{"formula": "bare GaAs(110) surface", "case": "surface As atom (bonded to 3 Ga and As; 0.2 Å below the adsorbate-free surface's top heavy atom) beside reacted SF6 (split into F3S (with no bond to the surface) and 3 × F (on Ga)), adsorbed at a surface density of 0.74 × 10¹⁴ per cm²", "xc": "PBEsol ΔSCF on r2SCAN+rVV10 geometries", "remark": "its lab check passed, but had no case like this; its calibration, in a metal, may not carry over; other products may be lower", "As 3d5/2 binding energy (referenced to the vacuum level of the adsorbate-free surface, calibrated to one measured line) [eV]": 46.01}